With HSE06-D3(BJ)//r2SCAN+rVV10, we obtain for the reaction Ge (adatom) + Al (top layer) → Ge (top layer) + Al (adatom) (an adatom's exchange into the top layer) on AlN(10-10) surface without adsorbates (1.23 nm² supercell) (remark: not checked against measurements) a net energy change on reaction, ΔE of 1.22 eV.

Calculations on the reaction CH4* → CH3* + H* on Si-terminated MnP-type RhSi(011) (axes b < a < c) with rev-vdW-DF2 (remark: not checked against measurements) yield a reaction energy E_rxn, non-interacting separate adsorbates of -0.31 eV.

Calculations on the loss of one H atom from adsorbed CH₃CH₂CH₂CH₂ to the Al/Sc-terminated Al₃Sc(111) surface, leaving CH₃CH₂CH₂CH* and H* with RPBE//rev-vdW-DF2 (remark: not checked against measurements) yield a reaction energy E_rxn, non-interacting separate adsorbates of -0.16 eV.

With r2SCAN+rVV10//rev-vdW-DF2, we obtain for the elementary step CCHCHC(O)CHC* + O* → CCHC(O)CHCC* + OH* on Mo(110) (remark: not checked against measurements) a reaction energy E_rxn, non-interacting separate adsorbates of 1.02 eV.

Calculations on the reaction Hf(N(CH3)2)2* + H* → Hf(N(CH3)2)* + HN(CH3)2* on Si-terminated HfSi(210) (axes b < c < a) with RPBE//rev-vdW-DF2 (remark: this method puts whole depositions too far uphill) yield a reaction energy E_rxn, non-interacting separate adsorbates of 0.47 eV.

With optB88-vdW//r2SCAN+rVV10, we obtain for the reaction AlMe3 → C3H8Al* + H* (by C-H scission; AlMe3 = trimethylaluminium) on pristine Cu(111) (surface cell area 0.88 nm²) (remark: not checked against measurements) a final-state energy with products adsorbed, relative to reactants at infinite separation of -0.37 eV.

With rev-vdW-DF2 on r2SCAN+rVV10 geometries, we obtain for the reaction Si-C + HF → Si-F + H-C of one molecule with one Si-C bond in amorphous silicon oxycarbide with 9% C and no H (modelled as Si42C10O64) (lowest found in a search over such bonds) (remark: the same calculation in r2SCAN+rVV10 missed its lab check on reaction energies; the glass is a bond-switching model) a reaction energy relative to the gas-phase molecule and the pristine glass (negative = exothermic) of -2.15 eV.

With r2SCAN+rVV10//rev-vdW-DF2, we obtain for CH₃C(O)NC(a) → CH₃CO(a) + CN(a) on the iridium (111) surface (remark: not checked against measurements) a reaction energy E_rxn, non-interacting separate adsorbates of 0.21 eV.

Calculations on the reaction HfCp2Cl2 → HfC10H8Cl* + H* + H* + Cl* (in which further bonds part too; HfCp2Cl2 = dichlorobis(cyclopentadienyl)hafnium) on pristine W(110) (surface cell area 1.13 nm²) with RPBE//r2SCAN+rVV10 (remark: not checked against measurements; other bonds change too) yield a reaction energy before product desorption, relative to the separated reactants, with the surface annealed of -2.74 eV.

With optB88-vdW//rev-vdW-DF2, we obtain for hydrogen transfer to the surface (SiH₂Cl₂* → SiHCl₂* + H*) on Si-terminated CoSi₂(111) with an initial Si adatom density of 16.1 nm⁻² (supercell area of 1.12 nm²) (remark: not checked against measurements) a reaction energy E_rxn, non-interacting separate adsorbates of -0.82 eV.

Calculations on the Rh(C₂H₅)F₂* fragmentation step giving RhF₂* + C₂H₅* on a RhAl(110) slab with an Al/Rh mixed termination with rev-vdW-DF2 (remark: this method puts whole depositions too far uphill) yield a reaction energy E_rxn, non-interacting separate adsorbates of 0.42 eV.

Calculations on the reaction H* + H* → H2(g) (recombinative desorption) with one atom from each of two neighbouring top atoms that aren't dimerised (GeH-H and SnH-H) on H-terminated Ge(001)-(2×1) (2.56 nm² supercell) with RPBE//r2SCAN+rVV10 (remark: not checked against measurements) yield a reaction energy with products at infinite separation of -0.52 eV, a reaction energy ΔE before by-product desorption, products adsorbed of -0.49 eV and a desorption energy E_des (gaseous product) of -0.04 eV.

Calculations on the etch step (*O)2SiF2 + HF(g) + HF(g) → (*O)SiF3 + *OH + HF(g) (HF breaking the Si-O back bond, with a second HF as the proton's relay; once the site has reacted with 1 HF) on a-SiO₂ slab carrying 1.4 free OH per nm² of surface (at the silicon atom that originally has 1.58 and 1.58 Å Si-F bonds and 1.59 and 1.60 Å Si-O bonds, losing the 1.60 Å bond, 1.45 nm² per cell) with RPBE//r2SCAN+rVV10 (remark: not checked against measurements; one patch of a glass that a learned potential made; one site of one small amorphous model; the surface is metastable, as it has a lower form) yield a ΔE_rxn with reactants and products at infinite separation of -0.12 eV, a reaction energy E_rxn (separated reactants to separated products, best of the sites sampled) of -0.58 eV and a reaction energy from separated reactants to adsorbed products of -0.25 eV.

Calculations on the reaction CHC(C)O* → CCO* + CH* on Rh(211) with rev-vdW-DF2 (remark: not checked against measurements) yield a reaction energy E_rxn, non-interacting separate adsorbates of -0.44 eV.

With r2SCAN+rVV10//rev-vdW-DF2, we obtain for CH₃C(C)CH₂(a) → CH₂CC(a) + CH₃(a) at the Al-terminated RuAl(100) surface (remark: not checked against measurements) a reaction energy E_rxn, non-interacting separate adsorbates of 0.48 eV.

Calculations on the reaction BH* → B* + H* (decomposition of an adsorbed fragment; the group's H moves to a surface Si atom that is two bonds from its site) bridging the two atoms of one dimer (Si and Si) on Si(001) 2×1 surface without co-adsorbates (2.36 nm² supercell) with HSE06-D3(BJ)//r2SCAN+rVV10 (remark: not checked against measurements) yield a net energy change on reaction, ΔE of 0.73 eV.